Simulation summary

Formula & Space group & Case & Theory & Remark & Result \\
\hline
the gas-phase reaction AlF3(py) → AlF3 + pyridine & - & py: pyridine & a collision-limit estimate on ωB97M(2)//PBE0-D3(BJ) & not checked against measurements & log10 of an upper bound on the high-pressure rate constant in s⁻¹ at 200 °C -1.9; log10 of an upper bound on the high-pressure rate constant in s⁻¹ at 300 °C 1.5; log10 of an upper bound on the high-pressure rate constant in s⁻¹ at 400 °C 3.9 \\
Al-site Mg at the [001] symmetric tilt Σ5 (210) boundary in the L1₂ intermetallic Al₃Sc & - & areal solute density 1/1.12 nm⁻² & DFT-r2SCAN & not checked against measurements & ΔW_sep per solute atom (Rice-Wang), solute at the most stable site of either fracture surface, negative for embrittlement -0.39 eV; change in work of separation per unit area (solute at its most stable site on either fracture surface) -0.06 J/m2; surface segregation energy from a substitutional site in bulk Al₃Sc, solute at its most stable site on either fracture surface (negative if bound) -0.58 eV \\
amorphous GaZnO_x (Ga/Zn = 1/2) & - & O atom (bonded to 2 Ga and 1 Zn; to 2 Ga without the defect; 3.43 Å from the defect) at an O vacancy holding two H (charge 0; as two H on metals; the missing O was bonded to 2 Ga and 1 Zn; nearest metals Ga at 1.8 Å, Zn at 2.0 Å, Zn at 2.5 Å, Zn at 2.6 Å and Zn at 3.5 Å) & LAK on r2SCAN geometries & such values missed their lab check; a learned potential made the glass; includes a lasting rearrangement of the glass & NQCC C_Q for ¹⁷O 4.66 MHz \\
Rh₂LaB₂C & I4/mmm & cell and coordinates from the r²SCAN meta-GGA & r2SCAN+SOC + Boltzmann transport with a constant relaxation time & the same calculation in r2SCAN missed its lab check on Hall coefficients for a constant mean free path & ordinary Hall effect (OHE) coefficient in a weak a-axis magnetic field at 295 K (negative for electrons) 0.822 ×10⁻¹⁰ m³/C; 295 K low-field ordinary Hall coefficient (B along c, electrons negative, holes positive) 1.61 ×10⁻¹⁰ m³/C; direction-averaged ordinary low-field Hall coefficient RH at 295 K (negative for electrons) 1.08 ×10⁻¹⁰ m³/C \\
Si & - & substitutional arsenic dopant next to a substitutional carbon dopant, charge -1, C3v symmetry, local vibrational mode: the only one, 2-fold degenerate & PBEsol at r2SCAN's lattice & - & harmonic frequency calculated in the 64-atom host supercell with one k-point 790 1/cm \\
3-layer stack of InSe in AbbA CaaC AbbA stacking & - & stacking listed bottom to top, anions in uppercase, under an out-of-plane electric field D/ε0, positive pointing up, fixed atomic positions, step = top minus bottom vacuum potential, excluding the drop of the applied field itself & HSE06 on r2SCAN+rVV10 geometries & not checked against measurements & ΔV at D/ε0 = -2 V/nm -4289.6 mV; ΔV at D/ε0 = 0 V/nm 0.0 mV; ΔV at D/ε0 = 2 V/nm 4289.6 mV \\
a shorted capacitor of polar (Pca21) Hf0.5Zr0.5O2 (001) between Ti-ended TiN(111) electrodes & - & 8 cation planes thick, ordered alloy, rock-salt TiN strained to fit the film, abrupt single-domain model, polarization counted from cubic fluorite, with 1/6 O removed for each outermost cation at its top interface, polarized away from the top interface & RPBE on r2SCAN+rVV10 geometries & not checked against measurements; the film became distorted at an interface & out-of-plane electric field Ez inside the film (negative if antiparallel to P) -1.5 MV/cm \\
the gas-phase dissociative electron attachment e⁻ + CF3COOH → CF3 + HOCO⁻ & - & parent molecule: trifluoroacetic acid & CCSD(T)//ωB97X-D3(BJ) & not checked against measurements & 0 K thermochemical limit for the reaction 2.38 eV \\